Q: What does DFT-PBEsol give for tetragonal Mg2Ni4SnSb (#123)?
A: The rigidity modulus is 51 GPa and the Young's modulus E is 134 GPa.

Task: estimate the DFT-r2SCAN result for L21 Mn2TiSi.
Answer: rigidity modulus 105 GPa and Young's modulus E 272 GPa

Q: What does r2SCAN+rVV10 give for cubic Cs2RbBiTe3 (#198)?
A: The rigidity modulus is 5 GPa and the Young's modulus E is 12 GPa.

Task: estimate the DFT-r2SCAN result for rhombohedral Cs4MgBi2 (#166).
Answer: rigidity modulus 4 GPa and Young's modulus E 10 GPa